First-principles data

formula	case	method	remark	result
pristine W(110) surface	reaction Et* + H* → C2H6 (ligand's removal by adsorbed hydrogen; following C2H6 → Et* + H*), periodic surface cell, 1.13 nm²	r2SCAN+rVV10	-	Bader charge on the reacting H atom in the transition state -0.18 e
hydroxylated wurtzite ZnO(0001), with 5.6 bridging OH per nm²	reaction O-H* + In(acac)3 → O-In(acac)2* + Hacac (first ligand exchange), 1.08 nm² cell	r2SCAN+rVV10	crowded by its periodic images; the polar slab has an unscreened field	Bader charge on the reacting H atom in the transition state 0.65 e; Bader charge on the reacting In atom in the transition state 2.02 e